Calculations on Sm₃VO₇ (space group No. 14) with r²SCAN yield an incompressibility of 120 GPa.
Calculations on CaNdO₂ (space group No. 141) with r²SCAN yield an incompressibility of 132 GPa.
Calculations on ordered MgHf₀.₅Ti₀.₅N₂ (space group No. 166) with r²SCAN yield an incompressibility of 205 GPa.
With r2SCAN+rVV10, we obtain for ZrTeSe₂ (space group No. 11) an incompressibility of 37 GPa.
With GGA-PBEsol, we obtain for La₈Mg₂P₃S₆ (space group No. 166) an incompressibility of 84 GPa.
With r²SCAN, we obtain for Mo₂O₃F (space group No. 4) an incompressibility of 204 GPa.
With r²SCAN, we obtain for Zr₂B₂N (space group No. 166) an incompressibility of 250 GPa.
Calculations on ScZrV₂O₆ (space group No. 146) with r²SCAN yield an incompressibility of 197 GPa.
With r²SCAN, we obtain for Fe₇TaO₁₂ (space group No. 12) an incompressibility of 158 GPa.
With r2SCAN+rVV10, we obtain for Pt₂SiS₆ (space group No. 58) an incompressibility of 118 GPa.
With r²SCAN, we obtain for Mg₉GaO₈ (space group No. 164) an incompressibility of 144 GPa.
With r²SCAN, we obtain for CaIr₆Si₄ (space group No. 187) an incompressibility of 247 GPa.
With r²SCAN, we obtain for UNi₂Si₂ (space group No. 139) an incompressibility of 147 GPa.
Calculations on Ga2Ge2Se (space group I41/amd) with r²SCAN yield an incompressibility of 61 GPa.
With GGA-PBEsol, we obtain for Ba₅Rh₂Pd₂Ge₄H₅F (space group No. 119) an incompressibility of 51 GPa.
Calculations on PmPt₂B₂C (space group No. 123) with r²SCAN yield an incompressibility of 211 GPa.
Calculations on Mn₄Sb₂S₇ (space group No. 2) with r2SCAN+rVV10 yield an incompressibility of 63 GPa.
Calculations on GaZr₄N₃ (space group No. 194) with r²SCAN yield an incompressibility of 194 GPa.
Calculations on KAgS (space group No. 62) with r2SCAN+rVV10 yield an incompressibility of 17 GPa.
With r²SCAN, we obtain for Zn₃SeS₂ (space group No. 36) an incompressibility of 73 GPa.
With r²SCAN, we obtain for ScGaO₃ (space group No. 161) an incompressibility of 194 GPa.
With r²SCAN, we obtain for Mg₃AlN₃ (space group No. 160) an incompressibility of 137 GPa.
Calculations on ordered Sn₀.₅Ge₀.₅O₂ (space group No. 65) with r²SCAN yield an incompressibility of 230 GPa.
Calculations on IrPdGe (space group No. 62) with r²SCAN yield an incompressibility of 191 GPa.